Simulation summary

compound & symmetry & method & result \\
\hline
SnMgB$_4$ & P6/mmm & LDA & density of states N(E) averaged over approximately E$_F$ ± 0.2 eV 0.293 states/eV per atom \\
Sn$_2$MgSrSe$_4$ & P2/m & r2SCAN & mean atomic volume 27.0 Å³ per atom \\